First-principles data

Formula  Space group  System  Method  Remark  Result  experimental value
(11-20) GaAlO₃ surface  R3c  9.8 Å film  DFT-PBEsol  -  average nearest-neighbor distance 1.858 angstrom; vertical distance between the film's topmost and bottommost nuclei 9.343 angstrom; shortest interatomic distance 1.759 angstrom  -
ScGaN₂  R-3m  zinc incorporated on the gallium sublattice (ZnGa), under +1% of biaxial strain in the (0001) plane ({111} on the underlying cubic axes), 1 in 7  MACE-MPA-0 (machine-learned potential)  -  substitution energy E_sub 0.1 eV  -
(10-10) YPtGa surface  P-62m  6.3 Å film  DFT-PBEsol  -  DOS within ~0.2 eV of E_F 0.796 states/eV per atom  -
antifluorite lithium telluride  Fm-3m  -  HSE06@PBE  -  calculated bandgap 3.1 eV  -
(010) Ge₃Si₂C surface  Cm  3.6 Å film  DFT-PBE  -  conduction band minimum below the vacuum level 4.2 eV  -
In₅Al₂As₅Sb₂  R3m  silicon incorporated on the aluminum sublattice (SiAl) (next to 1 As and 3 Sb), 25% Si  DFT (LDA)  doubtful  net spin magnetic moment per cell 0.000 μB; largest single-site spin moment (m_max) 0.000 μB  -
HfTiO₄ (hafnium titanate)  C2/m  (001) surface plane, 6.5 Å film  CHGNet 0.3.0+D3(BJ) (machine-learned potential)  -  specific surface energy 0.7 J/m^2  -
Al2CS  R3m  (11-20) surface, 3.4 Å film  HSEsol  -  calculated bandgap 2.6 eV  -
(100) MgAg₃ surface  I4/mmm  4.1 Å film  EAM (force field)  -  specific surface energy 0.8 J/m^2  -
PtNiAl₃  P3m1  -  DFT-PBE  -  DOS within ~0.2 eV of E_F 0.215 states/eV per atom; G_H 77.94 GPa; Hill Young's modulus E_H 197.3 GPa; elastic stiffness c11 229.2 GPa; elastic stiffness c12 90.69 GPa; elastic stiffness c13 85.85 GPa  -
Mg₇V  Fm-3m  sodium incorporated on the magnesium sublattice (Na_Mg) (next to 12 Mg), 14.3% Na  DFT-PBE  not the ground state  DOS within ~0.4 eV of E_F 0.608 states/eV per atom; degree of spin polarisation around E_F -2.43 %; net spin magnetic moment per cell 2.791 μB; largest single-site spin moment (m_max) 2.538 μB  -
PtSSe  -  2D form  HSE06@PBE  doubtful  VBM depth below vacuum 6.1 eV  -
SnO₂ (stannic oxide)  Pbca  -  HSE03  -  calculated bandgap 2.8 eV  SnO2 (rutile, P42/mnm): band gap = 3.59 eV (direct forbidden)
GeSiO₄  P-42₁m  neutral vacancy on the oxygen sublattice (VO) (next to 2 Ge and 1 Si), 24-atom cell, from the pure elements  PBEsol+D3(BJ)  doubtful: it includes the strain energy of another functional's geometry  E_form 4.9 eV  -
HfTa₂Ge₂Si₄  -  thin film exposing the (001) face, about 13 Å thick (on the ordered crystal's own axes)  DFT-PBEsol  -  electron work function 4.3 eV  -
Bi₂SSeTe  R3m  2D form, 2 layers  PBE+D3(BJ)  -  energy of cleavage 0.4 J/m^2  -
MoSeTe  P-6m2  niobium incorporated on the molybdenum sublattice (NbMo) (next to 6 Se), 1 in 8  DFT-HSE06  doubtful  net spin magnetic moment per cell 0.500 μB; largest single-site spin moment (m_max) 0.050 μB  -
CuTlSn₂P₄  C2  -  HSE06+D3(BJ)  -  calculated bandgap 0.7 eV  -
double perovskite Ba₂CoWO₆  -  indium incorporated on the cobalt sublattice (InCo), 1 in 4  DFT-PBE  doubtful: it includes the strain energy of another functional's geometry  substitution energy E_sub -1.1 eV  -
Ga₂NP  P3m1  carbon incorporated on the phosphorus sublattice (CP), 1 in 9  DFT (LDA)  doubtful: it includes the strain energy of another functional's geometry  substitution energy E_sub 1.3 eV  -
(100) GaAl₄P₅ surface  Imm2  7.7 Å film  DFT (LDA)  -  VBM depth below vacuum 5.8 eV  -
InGa₃Se₂S₂  P3m1  neutral vacancy on the indium sublattice (VIn), 32-atom cell, from the pure elements  PBE+D3(BJ)  -  E_form 2.5 eV  -
HfReS₂Se₂  P-6m2  neutral sulfur-on-selenium antisite (SSe), 24-atom cell, from the pure elements  PET-OMat-S (machine-learned potential)  doubtful: it includes the strain energy of another functional's geometry  E_form -0.5 eV  -
DyMn₂Si₂  I4/mmm  -  LDA+U  -  DOS within ~0.2 eV of E_F 1.422 states/eV per atom; degree of spin polarisation around E_F -55.30 %; largest single-site spin moment (m_max) 4.453 μB  -